Simulation summary

## Pb$_{6}$Te$_{3}$SeBr$_{4}$ (space group #1)
LDA results
calculated band gap: 1.09 eV

## MnP-type NiSi, (001) slab, 11.0 Å thick layer
PET-OMat-S (machine-learned potential) results
surface energy: 1.81 J/m2

## Fe$_{2}$Ir$_{3}$RhPt$_{3}$ (space group #8)
PBEsol results
remark: not the ground state
volume: 13.8 Å³/atom

## LaSbO$_{4}$ (space group #88), (001) slab, 8.7 Å thick layer
r2SCAN results
surface energy: 0.88 J/m2